Simulation summary

formula & case & theory & remark & result \\
\hline
gaseous TiCp(OH)2⁻ & triplet, anion of: (cyclopentadienyl)dihydroxotitanium & ωB97X-D3(BJ) & a ground state's spin is unsure & length of the shortest bond between central Ti and ligand C 2.376 Å; maximum Ti–C distance (central atom to ligand) 2.446 Å; r(Ti-O) (center to ligand) 1.969 Å; smallest Cp(centroid)–Ti–O angle 126 deg; Cp-Ti-O angle (max.) 130 deg; O-Ti-O bond angle 104 deg \\
gaseous TiCp2Me2 & name: bis(cyclopentadienyl)dimethyltitanium & ωB97X-D3(BJ) & - & length of the shortest bond between central Ti and ligand C 2.140 Å; maximum Ti–C distance (central atom to ligand) 2.399 Å; C-Ti-C bond angle 90 deg; C–Ti–Cp(centroid) angle 106 deg; Cp(centroid)–Ti–Cp(centroid) angle 135 deg \\
gaseous TiCpEt3 & - & PBE0-D3(BJ) & - & d$_{min}$(Ti-C), central atom to ligand 2.081 Å; longest Ti-C bond length, centre to ligand 2.372 Å; partial charge on the central Ti from IAO population analysis 1.35 e; QTAIM charge on the central Ti 1.88 e \\
gaseous TiCp(OtBu)3 & - & PBE0-D3(BJ) & - & d$_{min}$(Ti-C), central atom to ligand 2.394 Å; longest Ti-C bond length, centre to ligand 2.423 Å; d$_{min}$(Ti-O), central atom to ligand 1.786 Å; longest Ti-O bond length, centre to ligand 1.813 Å; partial charge on the central Ti from IAO population analysis 1.43 e; QTAIM charge on the central Ti 2.21 e \\
gaseous Ti(MeCp)Cl3 & name: trichloro(methylcyclopentadienyl)titanium & ωB97X-D3(BJ) & - & length of the shortest bond between central Ti and ligand C 2.317 Å; maximum Ti–C distance (central atom to ligand) 2.327 Å; r(Ti-Cl) (center to ligand) 2.210 Å; smallest angle subtended at titanium by two bonded chlorine atoms 103 deg; θ$_{max}$(Cl–Ti–Cl) 104 deg; Cl-Ti-MeCp angle 115 degrees \\
gaseous TiCp2Me2⁺ & doublet, cation of: bis(cyclopentadienyl)dimethyltitanium & ωB97X-D3(BJ) & - & length of the shortest bond between central Ti and ligand C 2.121 Å; maximum Ti–C distance (central atom to ligand) 2.624 Å; C-Ti-C bond angle 79 deg; minimum C–Ti–Cp angle 105 deg; C-Ti-Cp angle (max.) 108 deg; Cp(centroid)–Ti–Cp(centroid) angle 136 deg \\
gaseous Ti(vinyl)4 & name: tetravinyltitanium & ωB97X-D3(BJ) & - & length of the shortest bond between central Ti and ligand C 2.041 Å; maximum Ti–C distance (central atom to ligand) 2.068 Å; smallest angle subtended at titanium by two bonded carbon atoms 107 deg; θ$_{max}$(C–Ti–C) 112 deg \\
gaseous Ti(MeCp)(NEt2)3 & - & PBE0-D3(BJ) & - & d$_{min}$(Ti-C), central atom to ligand 2.387 Å; longest Ti-C bond length, centre to ligand 2.438 Å; d$_{min}$(Ti-N), central atom to ligand 1.922 Å; longest Ti-N bond length, centre to ligand 1.939 Å; partial charge on the central Ti from IAO population analysis 1.30 e; QTAIM charge on the central Ti 2.04 e \\
gaseous Ti(CH3)2Cp2 & - & PBE0-D3(BJ) & - & shortest bond length from the central Ti to a ligand C atom 2.148 Å; longest Ti-C bond length from the central atom to a ligand 2.41 Å; q(Ti) from IAO population analysis, central atom 1.25 e; Bader charge of the central Ti atom 1.82 e \\
gaseous TiCp(OH) & name: (cyclopentadienyl)(hydroxo)titanium & ωB97X-D3(BJ) & - & length of the shortest bond between central Ti and ligand C 2.331 Å; maximum Ti–C distance (central atom to ligand) 2.396 Å; r(Ti-O) 1.840 Å; ∠(Cp_cent–Ti–O) 179 deg \\
gaseous TiCpH3 & - & PBE0-D3(BJ) & - & d$_{min}$(Ti-C), central atom to ligand 2.326 Å; longest Ti-C bond length, centre to ligand 2.338 Å; coordination bond length Ti-H, central atom to ligand 1.710 Å; partial charge on the central Ti from IAO population analysis 1.15 e; QTAIM charge on the central Ti 1.84 e \\